Computed values

r2SCAN predicts that a defect pair of a Zn substitutional and a S substitutional (Zn<sub>Si</sub>–S<sub>Si</sub>) in silicon (charge 0) (remark: such values missed their lab check; one k-point can split like atoms by about 0.3 eV; the frozen core may make Si's shifts 10 to 20% too large) has a Si 2p BE(defective) − BE(pristine), initial state only, 3-atom mean for the lower-valued of 2 kinds of site at 3.0 Å from the defect centre of -0.72 eV, a mean Si 2p BE shift vs. defect-free bulk in the initial-state approximation (3 atoms 3.0 Å from the defect centre, higher-valued of 2 groups at this distance) of 1.04 eV, an initial-state Si 2p BE shift vs. the perfect crystal (avg. of 2 atoms, 4.0 Å from defect center) of 0.16 eV, a Si 2p BE(defective) − BE(pristine), initial state only, 3-atom mean for the lower-valued of 2 kinds of site at 4.9 Å from the defect centre of -0.18 eV and a mean Si 2p BE shift vs. defect-free bulk in the initial-state approximation (3 atoms 4.9 Å from the defect centre, higher-valued of 2 groups at this distance) of 0.18 eV.